Simulation summary

Mo2WGa3O12 [C2/m, no. 12] / LDA / mean density of states in a window of roughly ±0.4 eV centred on E_F 0.158 states/eV per atom
Ni3Se4 [Fd-3m], +1.5% biaxial strain in the (001) plane / WC / mean density of states in a window of roughly ±0.4 eV centred on E_F 0.661 states/eV per atom
V6MnCo [Cmmm] / r2SCAN+rVV10 / mean density of states in a window of roughly ±0.4 eV centred on E_F 0.838 states/eV per atom
CsUCuSe3 [Cmcm, no. 63] / LDA / mean density of states in a window of roughly ±0.4 eV centred on E_F 1.082 states/eV per atom / electron spin polarization in an energy window around E_F 96.81 % / largest local spin magnetic moment μ_spin 1.826 μ_B
MnFe14Al [Cmmm, no. 65], [001] axis strained uniaxially by +1.5% / optPBE-vdW / mean density of states in a window of roughly ±0.4 eV centred on E_F 1.064 states/eV per atom / electron spin polarization in an energy window around E_F 24.11 % / largest local spin magnetic moment μ_spin 2.173 μ_B
Cd2SnHg3Te6 [Cm, no. 8], under 2 GPa / WC / mean density of states in a window of roughly ±0.4 eV centred on E_F 0.330 states/eV per atom
Co2NiGa [P4/mmm, no. 123], FM configuration / r2SCAN / mean density of states in a window of roughly ±0.4 eV centred on E_F 0.759 states/eV per atom / electron spin polarization in an energy window around E_F -56.75 % / largest local spin magnetic moment μ_spin 1.721 μ_B
ordered VPtSe2.5Te1.5 [P3m1, no. 156], spin-restricted / r2SCAN+D3(BJ) / mean density of states in a window of roughly ±0.4 eV centred on E_F 0.615 states/eV per atom
Ta15Ru [Pm-3m], at 2.5 GPa / SCAN+rVV10 / mean density of states in a window of roughly ±0.4 eV centred on E_F 1.132 states/eV per atom
AuIn2 [Pnma, no. 62], (010) biaxial strain, ε = -2% / PBEsol / mean density of states in a window of roughly ±0.4 eV centred on E_F 0.389 states/eV per atom / mean in-plane normal stress in the tension-positive convention -1.480 GPa
FePd5Sb [P4/mmm], -2.25% uniaxial strain along [110], other dimensions held / PBEsol / mean density of states in a window of roughly ±0.4 eV centred on E_F 0.527 states/eV per atom / largest local spin magnetic moment μ_spin 3.393 μ_B / strain energy 7.135 meV atom⁻¹ / axial stress under uniaxial loading (tensile positive) -6.613 GPa
ordered Hg2SnS1.5Te1.5 [P3m1, no. 156] / r2SCAN / mean density of states in a window of roughly ±0.4 eV centred on E_F 0.273 states/eV per atom
CoHgF2 [R-3m, no. 166], two-up, two-down spin sequence / r2SCAN / mean density of states in a window of roughly ±0.4 eV centred on E_F 0.341 states/eV per atom / largest local spin magnetic moment μ_spin 2.566 μ_B
Ni5Al3 [P3m1, no. 156], spin-restricted / LDA / mean density of states in a window of roughly ±0.4 eV centred on E_F 1.254 states/eV per atom
TiAu4Zn3 [I41/amd, no. 141] / PBEsol / mean density of states in a window of roughly ±0.4 eV centred on E_F 0.551 states/eV per atom / ΔE vs. P4/mmm order 16.01 meV atom⁻¹
Cu6SbVTe8 [P-4m2, no. 115] / PBEsol / mean density of states in a window of roughly ±0.4 eV centred on E_F 0.402 states/eV per atom
LiSmS2 [R-3m, no. 166] / HSE06 / mean density of states in a window of roughly ±0.4 eV centred on E_F 0.563 states/eV per atom / electron spin polarization in an energy window around E_F 97.83 % / largest local spin magnetic moment μ_spin 5.222 μ_B
CaAg2CuF8 [I-4, no. 82] / LDA / mean density of states in a window of roughly ±0.4 eV centred on E_F 0.493 states/eV per atom / largest local spin magnetic moment μ_spin 0.000 μ_B
AgPAsN [C2, no. 5], C2 site ordering, fraction of unlike pairs = 36% / LDA (remark: doubtful: the cells may differ in a second way, such as a distortion that only some of them made, so their differences needn't come from the stated change) / mean density of states in a window of roughly ±0.4 eV centred on E_F 0.222 states/eV per atom
VTe5 [Cmcm, no. 63] / r2SCAN+rVV10 / mean density of states in a window of roughly ±0.4 eV centred on E_F 0.266 states/eV per atom / electron spin polarization in an energy window around E_F 47.09 % / Voigt–Reuss–Hill shear modulus 10.72 GPa / isotropic Young's modulus in the Voigt–Reuss–Hill (VRH) scheme 28.20 GPa / largest local spin magnetic moment μ_spin 1.608 μ_B / ν_H 0.316
ordered Cu2Si0.5Ge0.5Te3 [Cm, no. 8] / MS-PBEl / mean density of states in a window of roughly ±0.4 eV centred on E_F 0.209 states/eV per atom
Nb3TiSi2Sn2 [P-3m1, no. 164], P-3m1 site ordering, fraction of unlike pairs = 20% / r2SCAN / mean density of states in a window of roughly ±0.4 eV centred on E_F 0.508 states/eV per atom / ΔE vs. P3m1 order 1.117 meV atom⁻¹
ordered SrMgSi0.5Ge0.5 [Ima2, no. 46] / vdW-DF-cx / mean density of states in a window of roughly ±0.4 eV centred on E_F 0.158 states/eV per atom
In4Al2N3As3 [P3m1, no. 156] / WC / mean density of states in a window of roughly ±0.4 eV centred on E_F 0.118 states/eV per atom